DFT results

With DFT (PBEsol), we obtain for NiY₅Te₄ (I4/m) (on the lattice of Y5NiSe4) an elastic constant C33 of 305.6 GPa, an elastic constant C44 of 21.99 GPa, a Poisson's ratio (Hill average) of 0.335, a longitudinal speed of sound in a polycrystal of 5.074 km/s, a transverse speed of sound in a polycrystal of 2.526 km/s and an elastic Debye temperature of 297.6 K.
Calculations on Ga₂CoIr₂FeZr₂ (P4̄m2) with hybrid DFT (HSE06) yield a bulk modulus of 195 GPa.
With DFT (PBEsol), we obtain for Cu₂NiPd₃ (P4/mmm) a volume of 12.9 Å³ per atom.
With hybrid DFT (HSE06), we obtain for In₃Ni₂ (P3̄m1) (+2.4% uniaxial strain along [0001], other dimensions held) a calculated band gap of 0.00 eV.
With MN12-SX, we obtain for HfMg₂GeO₆ (R3) (+3.6% uniaxial strain along [0001]) a calculated band gap of 5.65 eV.
Calculations on Nb₂CoLaO₇Br (P4/mmm) (+1.5% biaxial strain in the (001) plane, other dimensions held) with HSEsol yield a largest spin moment on one atom of 2.701 μB.
With HSEsol, we obtain for ordered Hf₀.₅Ti₀.₅GeO₄ (C2/m) (on the lattice of HfSnGe2O8) a calculated band gap of 2.84 eV.
Calculations on Zn₄O₃S (I4̄2m) with DFT (PBEsol) yield a shear modulus (Hill average) of 37.30 GPa, a Young's modulus (Hill average) of 101.6 GPa, an elastic constant C11 of 153.5 GPa, an elastic constant C12 of 110.3 GPa and an elastic constant C13 of 109.9 GPa.